DFT results

When the reaction HfCl4 → HfCl3* + Cl* at a full inhibitor layer of (dimethylamino)trimethylsilane (bound by SiMe3(NMe2) → SiC3H9* + C2H6N*; 1.1 per nm²), less one molecule per cell, on Ru(0001), with a quarter layer of O in hcp hollows (2×2) (1.76 nm² cell) is calculated with r2SCAN+rVV10 (remark: not checked against measurements), the apparent barrier (transition state vs. separated reactants) is -2.43 eV, the energy barrier with respect to the adsorbed state is 0.59 eV, the ΔETS = ETS(with inhibitor) − ETS(without inhibitor), best site on each surface is -0.12 eV and the energy of the adsorbed products relative to the separated reactants is -2.72 eV.

When the reaction Si-H* + Mo(NtBu)2(NMe2)2 → Si-Mo(NtBu)2(NMe2)* + HNMe2 (Mo(NtBu)2(NMe2)2 = bis(tert-butylimido)bis(dimethylamido)molybdenum) on Si(100)-(2×1), with one H on each dimer atom (2.36 nm² cell) is calculated with optB88-vdW//r2SCAN+rVV10 (remark: r2SCAN+rVV10 missed its lab check on barriers; a higher saddle may lie on the way), the energy barrier with respect to the adsorbed state is 0.59 eV and the apparent barrier (transition state vs. separated reactants) is -0.30 eV.